| formula | case | functional | remark | result |
|---|---|---|---|---|
| OH-terminated m-HfO2(-111) (terminal OH: 2.3 nm⁻², bridging OH: 2.3 nm⁻²) | O atom (bonded to H and C, and to Hf of the surface; donating an H bond to O) of intact adsorbed tBuOH, surface concentration Γ = 0.76 nm⁻² | r2SCAN ΔSCF on r2SCAN+rVV10 geometries | not checked against measurements | core-level O 1s binding-energy shift (relative to O bonded to H and C in gaseous tBuOH) -0.81 eV; initial-state part of the O 1s shift (relative to O bonded to H and C in gaseous tBuOH) 1.00 eV; final-state (screening) part of the O 1s shift (relative to O bonded to H and C in gaseous tBuOH) -1.81 eV |
| α-cristobalite SiO2(101) with 4.9 single silanols per nm² | band of the Si-O stretch of OH bonded to Si (mixed with the bend of OH bonded to Si; motion of the slab's own bonds; the higher in wavenumber of 2 such; 2 modes per cell) at the reacting site before the step O-H* + Hf(MeCp)2Me(OMe) → O-Hf(MeCp)2Me* + MeOH, 1.6 nm² cell | r2SCAN+rVV10 | not checked against measurements | infrared intensity (per cell, field normal to the surface) 12 km/mol |